film of I4/m Ti4O5(101) on F-43m CdS(110) by r2SCAN+rVV10 (remark: this method failed a lab check: work of separation) -> work per unit area to separate the interface into two free surfaces 2.19 J/m²
Ir(111) bonded to Ga-terminated Ti2GaC(0001) by r2SCAN+rVV10 -> interfacial spacing d 2.10 Å
a-HfO2 with a crystalline MoAlN2 overlayer, with 2 interfacial O atoms per nm² by r²SCAN (remark: a learned potential made the glass) -> vacuum WF of the gate electrode with the dielectric removed 4.853 eV, work per unit area to separate the interface without relaxation 4.417 J/m²
ErZn12/Cd2SeTe(110) by r²SCAN -> interfacial energy γ 0.39 J/m²
CoSi2/Ga2AsSb(110) by r²SCAN -> interfacial energy γ 1.29 J/m²
film of Fm-3m HoAs(100) on P6_3/mmc Ta2GaC(0001) by r2SCAN+rVV10 -> work per unit area to separate the interface into two free surfaces 2.66 J/m², shortest nearest-neighbour distance across the interface 2.64 Å, Φ(HoAs) − Φ(Ta2GaC) -1.05 eV
R-3m KTbS2(0001) on Pnma SrV2O6(100) by r2SCAN+rVV10 -> work per unit area to separate the interface into two free surfaces 0.32 J/m², shortest nearest-neighbour distance across the interface 2.76 Å, interface dipole Δ -3.89 eV
a-Pr0.7Al0.3O1.5 in contact with GaN by dielectric-dependent PBE0 (remark: a learned potential made the glass; 4f levels left out) -> calculated E_g of the dielectric 5.345 eV
P4/nmm BaHI(001) with a Fm-3m NdSb(100) overlayer by r2SCAN+rVV10 with HSE06 band edges (remark: this method failed a lab check: a barrier's change between two metals on one substrate; 4f levels left out) -> Schottky barrier Φ_n 1.39 eV, Schottky barrier Φ_p 2.10 eV
film of Pnnm CuSe2(101) on Pnnm RuAs2(101) by r2SCAN+rVV10 -> shortest nearest-neighbour distance across the interface 2.46 Å, interface dipole Δ 0.28 eV
Fm-3m BaTe(100) on Fm-3m PbS(111) by r2SCAN+rVV10 with HSE06 band edges -> valence band offset ΔE_v (positive if lower in PbS) -0.67 eV
C2/m BaBiO3(111)/R-3m B6As(10-11) heterostructure by r2SCAN+rVV10 with HSE06 band edges -> valence band offset ΔE_v (positive if lower in B6As) 0.32 eV, conduction band offset ΔE_c (positive if lower in B6As) -2.48 eV
SnSb2Te4 on PtTe2 by HSE06 with r2SCAN's spin-orbit shift -> calculated bandgap of PtTe2 0.646 eV, calculated bandgap of SnSb2Te4 0.585 eV
C2/c Bi2Ti4O11(100)/Fd-3m MgIn2S4(100) heterostructure by r2SCAN+rVV10 with HSE06 band edges -> valence band offset ΔE_v (positive if lower in MgIn2S4) -0.74 eV, conduction band offset ΔE_c (positive if lower in MgIn2S4) 0.09 eV
Te in place of Si at the interface of PtSi(110) on Si(111), 1.3×10¹⁴ per cm² by r²SCAN (remark: an idealized interface; this method failed its lab check) -> solute segregation energy ΔE_seg referenced to a bulk-like site in Si -2.06 eV, dopant energy at the interface relative to that in bulk PtSi -2.40 eV, partitioning energy (bulk PtSi minus bulk Si) 0.33 eV, change in n-type Schottky barrier height (doped − undoped) -0.06 eV
film of I4/mmm TiAl3(101) on R3m GeTe(11-20) by r2SCAN+rVV10 (remark: this method failed a lab check: work of separation) -> work per unit area to separate the interface into two free surfaces 2.11 J/m²